First-principles data

amorphous Al2O3 with a surface OH density of 7.2 nm⁻², Si atom (in Cl5Si2; bonded to 3 Cl and Si) of the adsorbed product of the step O-H* + Si2Cl6 → O-Si(SiCl3)Cl2* + HCl (SiCl3 = trichlorosilyl), coverage 0.90 per nm² | PBEsol ΔSCF on r²SCAN+rVV10 geometries (remark: its lab check passed, but had no case like this; one small patch, and a learned potential made the glass; the surface is metastable, as it has a lower form; the product may have lower forms) | core-level Si 2p3/2 binding energy (from the vacuum level of the adsorbate-free surface, calibrated to one measured line): 107.78 eV
monoclinic HfO2(-111) fluorinated to 18.3 F atoms/nm², Si atom (bonded to 4 O) of intact adsorbed Si(OEt)4, coverage 0.76 per nm² | HSE06 ΔSCF on r²SCAN+rVV10 geometries (remark: its lab check passed, but had no case like this; the surface is metastable, as it has a lower form; a bond of the surface opens) | core-level Si 2p3/2 binding energy (from the vacuum level of the adsorbate-free surface, calibrated to one measured line): 109.83 eV
H/Ru(0001) (1 ML, fcc hollow), Si atom (bonded to H and 2 Cl, and to 3 Ru of the surface) of intact adsorbed SiCl2, coverage 0.99 per nm² | r²SCAN ΔSCF on r²SCAN+rVV10 geometries (remark: its lab check passed, but had no case like this; a bond of the surface opens) | core-level Si 2p3/2 binding energy (from the Fermi level, calibrated to one measured line): 100.93 eV
α-cristobalite SiO2(101) with 4.9 single silanols per nm², Si atom (in C2H6ClO3Si; bonded to O, C and Cl, and to O of the surface) of the adsorbed product of the step O-SiMe2Cl* + O3 → O-SiMeCl(OOOMe)* (earlier: SiMe2Cl2 binds at O-H and loses Cl as HCl), coverage 0.61 per nm² | HSE06 ΔSCF on r²SCAN+rVV10 geometries (remark: its lab check passed, but had no case like this; the product may have lower forms) | core-level Si 2p3/2 binding energy (from the vacuum level of the adsorbate-free surface, calibrated to one measured line): 108.29 eV | core-level Si 2p3/2 binding-energy shift (relative to the substrate's own line): -0.41 eV
bare NiSi(010), in the setting Pnma, whose b is the shortest axis, surface Si atom (bonded to 6 Ni and Si, and to Hf of the adsorbate; 1.4 Å below the adsorbate-free surface's top heavy atom) beside intact adsorbed HfI4, coverage 0.89 per nm² | r²SCAN ΔSCF on r²SCAN+rVV10 geometries (remark: its lab check passed, but had no case like this; the thin slab distorts; the surface is metastable, as it has a lower form; partly dissociated, with a bond stretched by over 18%; at best metastable, as a reacted form is lower) | core-level Si 2p3/2 binding energy (from the Fermi level, calibrated to one measured line): 99.56 eV | core-level Si 2p3/2 binding-energy shift (relative to the substrate's own line): 0.00 eV | initial-state part of the Si 2p3/2 shift (relative to the substrate's own line): -0.01 eV | final-state (screening) part of the Si 2p3/2 shift (relative to the substrate's own line): 0.01 eV
silicon (100) surface (2×1) whose dimers each carry one hydrogen atom and one NH2 group, with all the groups on the same side of the row, Si atom (bonded to 4 F, and to N of the surface) of intact adsorbed SiF4, coverage 0.85 per nm² | PBEsol ΔSCF on r²SCAN+rVV10 geometries (remark: its lab check passed, but had no case like this) | core-level Si 2p3/2 binding energy (from the vacuum level of the adsorbate-free surface, calibrated to one measured line): 107.91 eV | core-level Si 2p3/2 binding-energy shift (relative to the substrate's own line): 4.53 eV
clean (10-10) surface of AlN, Si atom (in C2H8NSi; bonded to 2 H and N, and to N of the surface) of reacted SiH3(NMe2) (split into C2H8NSi (on Al and N) and H (on Al)), coverage 1.08 per nm² | r²SCAN ΔSCF on r²SCAN+rVV10 geometries (remark: its lab check passed, but had no case like this; other products may be lower) | core-level Si 2p3/2 binding energy (from the vacuum level of the adsorbate-free surface, calibrated to one measured line): 106.37 eV
Si0.5Ge0.5(100)-(2×1):Cl with one Cl per dimer atom, surface Si atom (bonded to 3 Ge, and to O of the adsorbate; 3.2 Å below the adsorbate-free surface's top heavy atom) beside reacted O2 (split into 2 × O (on Si)), coverage 0.82 per nm² | HSE06 ΔSCF on r²SCAN+rVV10 geometries (remark: one random arrangement of the alloy; other products may be lower) | core-level Si 2p3/2 binding energy (from the vacuum level of the adsorbate-free surface, calibrated to one measured line): 106.11 eV | core-level Si 2p3/2 binding-energy shift (relative to the substrate's own line): 0.68 eV
TiO2(001) (anatase, hydroxylated, terminal OH at 4.7 nm⁻²), Si atom (bonded to 2 N and 2 C) of intact adsorbed SiMe2(NMe2)2, coverage 0.78 per nm² | PBEsol ΔSCF on r²SCAN+rVV10 geometries (remark: its lab check passed, but had no case like this; the real surface's full reconstruction is left out; at best metastable, as a reacted form is lower) | core-level Si 2p3/2 binding energy (from the vacuum level of the adsorbate-free surface, calibrated to one measured line): 106.04 eV
clean β-Si3N4(10-10) slab, surface Si atom (bonded to 4 N; 0.6 Å below the adsorbate-free surface's top heavy atom; one of 3 alike) beside intact adsorbed SiMe3(NMe2), coverage 0.76 per nm² | r²SCAN ΔSCF on r²SCAN+rVV10 geometries (remark: its lab check passed, but had no case like this; a bond of the surface opens) | core-level Si 2p3/2 binding energy (from the vacuum level of the adsorbate-free surface, calibrated to one measured line): 108.18 eV | core-level Si 2p3/2 binding-energy shift (relative to the substrate's own line): 0.79 eV | initial-state part of the Si 2p3/2 shift (relative to the substrate's own line): 0.91 eV | final-state (screening) part of the Si 2p3/2 shift (relative to the substrate's own line): -0.12 eV
amorphous InGaZnO4 with 6.9 OH per nm², Si atom (bonded to 2 H and 2 N, and to O of the surface) of intact adsorbed SiH2(NEt2)2, coverage 0.43 per nm² | PBEsol ΔSCF on r²SCAN+rVV10 geometries (remark: its lab check passed, but had no case like this; one small patch, and a learned potential made the glass; the surface is metastable, as it has a lower form; at best metastable, as a reacted form is lower; a bond of the surface opens) | core-level Si 2p3/2 binding energy (from the vacuum level of the adsorbate-free surface, calibrated to one measured line): 105.20 eV
adsorbate-free Ge(100) with buckled Ge-Ge dimers in a p(2×2) arrangement, Si atom (in Cl3Si; bonded to 3 Cl, and to Ge of the surface; one of 2 alike) of the adsorbed product of the step Si2Cl6 → SiCl3* + SiCl3* (SiCl3 = trichlorosilyl), coverage 0.78 per nm² | PBEsol ΔSCF on r²SCAN+rVV10 geometries (remark: its lab check passed, but had no case like this; the product may have lower forms) | core-level Si 2p3/2 binding energy (from the vacuum level of the adsorbate-free surface, calibrated to one measured line): 106.77 eV
bare CoSi2(111), ending in a Si-Co-Si trilayer, surface Si atom (bonded to 3 Co and 3 Si, and to Ti of the adsorbate; level with the adsorbate-free surface's top heavy atom) beside intact adsorbed TiBr4, coverage 0.91 per nm² | r²SCAN ΔSCF on r²SCAN+rVV10 geometries (remark: its lab check passed, but had no case like this; partly dissociated, with a bond stretched by over 18%; at best metastable, as a reacted form is lower) | core-level Si 2p3/2 binding energy (from the Fermi level, calibrated to one measured line): 98.87 eV | core-level Si 2p3/2 binding-energy shift (relative to the substrate's own line): -0.52 eV | initial-state part of the Si 2p3/2 shift (relative to the substrate's own line): -0.23 eV | final-state (screening) part of the Si 2p3/2 shift (relative to the substrate's own line): -0.29 eV
clean C54-TiSi2(001) slab, surface Si atom (bonded to 4 Ti and Si, and to Ru of the adsorbate; level with the adsorbate-free surface's top heavy atom) beside intact adsorbed RuCp2, coverage 0.64 per nm² | RPBE ΔSCF on r²SCAN+rVV10 geometries (remark: its lab check passed, but had no case like this; the thin slab distorts; the surface is metastable, as it has a lower form; partly dissociated, with a bond stretched by over 18%; a bond of the surface opens) | core-level Si 2p3/2 binding energy (from the Fermi level, calibrated to one measured line): 99.11 eV | core-level Si 2p3/2 binding-energy shift (relative to the substrate's own line): 0.03 eV
zinc-blende ZnS(110) at one H2S per top Zn, of which 1/3 have split into SH and H, Si atom (in Cl5Si2; bonded to 2 Cl and Si, and to S of the surface) of the adsorbed product of the step S-H* + Si2Cl6 → S-Si(SiCl3)Cl2* + HCl (SiCl3 = trichlorosilyl), coverage 0.82 per nm² | HSE06 ΔSCF on r²SCAN+rVV10 geometries (remark: its lab check passed, but had no case like this; the surface is metastable, as it has a lower form; the product may have lower forms) | core-level Si 2p3/2 binding energy (from the vacuum level of the adsorbate-free surface, calibrated to one measured line): 107.09 eV
hydroxylated ZnO(10-10) surface of wurtzite with 3.0 terminal OH, 3.0 bridging OH and 3.0 H2O molecules per nm², Si atom (in C4H12NSi; bonded to 2 H and N, and to O of the surface) of the adsorbed product of the step O-H* + SiH2(NEt2)2 → O-SiH2(NEt2)* + HNEt2, coverage 0.75 per nm² | PBEsol ΔSCF on r²SCAN+rVV10 geometries (remark: its lab check passed, but had no case like this; the product may have lower forms) | core-level Si 2p3/2 binding energy (from the vacuum level of the adsorbate-free surface, calibrated to one measured line): 105.31 eV
clean Ir(111) surface, Si atom (in C4H12N2Si; bonded to 2 N, and to 2 Ir of the surface) of reacted SiH2(NMe2)2 (split into C4H12N2Si (on Ir) and 2 × H (on Ir)), coverage 0.98 per nm² | RPBE ΔSCF on r²SCAN+rVV10 geometries (remark: its lab check passed, but had no case like this; other products may be lower) | core-level Si 2p3/2 binding energy (from the Fermi level, calibrated to one measured line): 99.97 eV
clean (111) surface of Cu2O, Si atom (in H8NSi3; bonded to 3 H and N) of reacted trisilylamine (split into H8NSi3 (on Cu and O) and H (on Cu)), coverage 0.81 per nm² | PBEsol ΔSCF on r²SCAN+rVV10 geometries (remark: its lab check passed, but had no case like this; another termination may be more stable; the surface is metastable, as it has a lower form; other products may be lower) | core-level Si 2p3/2 binding energy (from the vacuum level of the adsorbate-free surface, calibrated to one measured line): 106.27 eV
bare Pd(111), Si atom (in SiH; bonded to H, and to 3 Pd of the surface) of reacted SiH4 (split into SiH (on Pd) and 3 × H (on Pd)), coverage 0.95 per nm² | PBEsol ΔSCF on r²SCAN+rVV10 geometries (remark: its lab check passed, but had no case like this; other products may be lower) | core-level Si 2p3/2 binding energy (from the Fermi level, calibrated to one measured line): 99.60 eV
hexagonal La2O3(0001) hydroxylated to 10.0 OH groups/nm², Si atom (in Cl5Si2; bonded to 2 Cl and Si, and to O of the surface) of the adsorbed product of the step O-H* + Si2Cl6 → O-Si(SiCl3)Cl2* + HCl (SiCl3 = trichlorosilyl), coverage 0.83 per nm² | r²SCAN ΔSCF on r²SCAN+rVV10 geometries (remark: its lab check passed, but had no case like this; one of several forms of this termination; the surface is metastable, as it has a lower form; the product may have lower forms; a little less sure, as it converged slowly) | core-level Si 2p3/2 binding energy (from the vacuum level of the adsorbate-free surface, calibrated to one measured line): 105.44 eV
hydroxylated monoclinic ZrO2(-111), with 4.5 bridging OH per nm², Si atom (in ClH2Si; bonded to 2 H and Cl, and to 2 O of the surface) of the adsorbed product of the step O-H* + SiH2Cl2 → O-SiH2Cl* + HCl, coverage 0.75 per nm² | r²SCAN ΔSCF on r²SCAN+rVV10 geometries (remark: its lab check passed, but had no case like this; the product may have lower forms) | core-level Si 2p3/2 binding energy (from the vacuum level of the adsorbate-free surface, calibrated to one measured line): 106.15 eV